Simulation summary

HSE06 hybrid DFT run on Zn_Hf point defect close to the interface of amorphous HfO2 on amorphous InGa3Zn2O8, 0.9 Å into the amorphous HfO2 from interface 2, at a site bonded to 6 O (remark: one site in one model) finished: net spin moment (charge state 0) = 0.00 μB, length of the Zn atom's shortest bond, to O (charge state 0) = 1.884 Å, intrinsic atomic orbital (IAO) charge of the Zn atom (charge state 0) = 1.52 e
HSE06 hybrid DFT run on nitrogen on the silicon site near the SiO2/silicon(001) interface, 1.5 Å into the Si from interface 2, at a site bonded to 2 O + 2 Si (remark: one site in one model) finished: net spin moment (charge state -3) = 0.00 μB, length of the N atom's shortest bond, to Si (charge state -3) = 1.627 Å, intrinsic atomic orbital (IAO) charge of the N atom (charge state -3) = -1.10 e
HSE06 hybrid DFT run on interstitial H near the HfSiO4/Si(001) interface, 0.1 Å into the amorphous HfSiO4 from interface 2, the lower (001) face of Si against HfSiO4, bonded to 2 Si at charge +1, bonded to 1 Si at charge -1 (remark: one site in one model) finished: net spin moment (charge state -1) = 0.00 μB, length of the H atom's shortest bond, to Si (charge state -1) = 1.491 Å, intrinsic atomic orbital (IAO) charge of the H atom (charge state -1) = -0.14 e
HSE06 hybrid DFT run on S on Si's site near the interface of pseudomorphic Si0.75Ge0.25 on Si(001), 2.1 Å into the Si from interface 1, at a site bonded to 4 Si (remark: one site in one model) finished: net spin moment (charge state 0) = 0.00 μB, length of the S atom's shortest bond, to Si (charge state 0) = 2.350 Å, intrinsic atomic orbital (IAO) charge of the S atom (charge state 0) = -0.18 e
rev-vdW-DF2 on r2SCAN+rVV10 geometries run on one C atom on free-standing graphene with a divacancy rebuilt as three pentagons and three heptagons, at the transition state for passing through (remark: bonds of the sheet break open; changing places with one of the sheet's atoms may be far easier) finished: net spin moment = 1 μB
rev-vdW-DF2 on r2SCAN+rVV10 geometries run on graphene (free-standing) with a six-atom, single-ring vacancy, plus one Br atom, where it lands finished: net spin moment = 1 μB, size of the largest atomic moment that opposes the main one (in its PAW sphere) = 0.49 μB, size of the largest atomic moment (in its PAW sphere) = 0.51 μB
HSE06 hybrid DFT run on Ge on Si's site near the interface of SiO2 on Si0.75Ge0.25(110) strained to Si, 5.0 Å into the amorphous SiO2 from interface 1, at a site bonded to 4 O (remark: one site in one model) finished: net spin moment (charge state 0) = 0.00 μB, length of the Ge atom's shortest bond, to O (charge state 0) = 1.711 Å, intrinsic atomic orbital (IAO) charge of the Ge atom (charge state 0) = 1.75 e
HSE06 hybrid DFT run on oxygen interstitial close to the amorphous Al2O3/amorphous In3GaZn2O8 interface, 3.4 Å into the amorphous In3GaZn2O8 from interface 2, bonded to 1 In + 1 O + 1 Zn at charge 0, bonded to 1 In + 2 Zn at charge -2 (remark: one site in one model; the defect moves or rebonds away from this site; its depth differs with its charge) finished: net spin moment (charge state -2) = 0.00 μB, length of the O atom's shortest bond, to Zn (charge state -2) = 1.957 Å, intrinsic atomic orbital (IAO) charge of the O atom (charge state -2) = -1.12 e